Simulation summary

HfTiZr2O8 [P-42m], +3% uniaxial strain along [001], other dimensions held; DFT-PBE (remark: doubtful); effective mass of electrons 2.46 m_0
InAlAsSb [R3m]; WC; atomic volume 29 Å3/atom
Mg2Cu3Au [R-3m]; DFT (LDA); density of states within about 0.2 eV of the Fermi energy 0.421 states/eV per atom
monoclinic C$_3$GeO$_8$ [C2, #5], biaxially strained by +4.5% in the (001) plane, cell otherwise fixed; GLLB-SC; hole eff. mass (directional harmonic avg.) 2.514 m_0
hexagonal ReSSe [P6$_3$mc, #186]; PBE+D3(BJ); C33 65.63 GPa; C44 19.84 GPa; Poisson's ratio ν$_H$ in the Hill approximation 0.249
hexagonal calcium dihydride; revPBE; theoretical band gap E$_g$ 0.8 eV
EuMnO2 [R-3m], +2% biaxial strain in the (0001) plane; DFT-PBE (remark: not the ground state); cell parameter a 3.490 Å; cell parameter along the c axis 15.78 Å; mass per unit volume 7.148 g cm⁻³; mean nearest-neighbor separation 2.374 Å; minimum first-shell distance around O 2.340 Å; longest O bond length in the first coordination shell 2.477 Å
orthorhombic Ge$_4$Ta$_3$Zr [Pmm2, #25]; DFT (LDA) (remark: doubtful: it includes the strain energy of another functional's geometry); ΔE$_f$ -0.3 eV per atom